First-principles data

Calculations on NaLi3(SO4)2 (R-3m) with HSE06 yield a formation energy of -1.81 eV per atom.